Computed values

| compound | space group | case | functional | density of electronic states g(E) within roughly 0.4 eV on either side of the Fermi level [states/eV per atom] |
|---|---|---|---|---|
| rhombohedral ordered Ta$_{0.625}$Nb$_{0.375}$C | R$\bar{3}$m, no. 166 | N incorporated on the C sublattice (site 1 of 4), 4.17% N-doped | HSE06 | 0.270 |
| tetragonal Ba$_2$Pt$_3$AgSn$_4$ | P$\bar{4}$m2, no. 115 | neutral vacant Pt site (5-fold site), 30-atom supercell | HSE06 | 0.430 |
| trigonal LaAuZnAs$_2$ | P3m1, no. 156 | Cd incorporated on the Zn sublattice, substitution level 1/9 | GGA-PBEsol | 0.111 |
| trigonal ordered HfSe$_{1.75}$Te$_{0.25}$ | P3m1, no. 156 | - | optB88-vdW | 0.178 |